Computed values

formula; symmetry; system; measured; method; remark; surface energy γ [J/m^2]
chalcopyrite CuGaS2; I-42d; (110) surface, 7.6 Å film; -; revPBE; doubtful: it includes the strain energy of another functional's geometry; 0.31
(001)-oriented indium(III) arsenide surface; Pa-3; 11.3 Å thick layer; InAs (F-43m): surface energy = 0.43 J/m² (single crystal, (110) face, indentation); MACE-MPA-0 (machine-learned potential); -; 0.39
Sc3Pb; I4/mmm; (100) surface, 4.3 Å film; -; PBEsol; -; 1.20
(010)-oriented ZrTi2N3 surface; Immm; 6.6 Å thick layer; -; PBEsol; doubtful: it includes the strain energy of another functional's geometry; 1.63
(001)-oriented NaCl-type lithium iodide surface; -; 8.9 Å thick layer; -; PBEsol; -; 0.13
(0001)-oriented CoNi2 surface; P-3m1; 12.0 Å thick layer; -; SevenNet-0 (machine-learned potential); -; 1.59
osbornite (titanium mononitride); -; (110)-oriented surface, 9.0 Å thick layer; -; MACE-MPA-0 (machine-learned potential); -; 2.57
(100)-oriented Si2CN4 surface; Aea2; 5.5 Å thick layer; -; PET-OMat-S+D3(BJ) (machine-learned potential); -; 1.42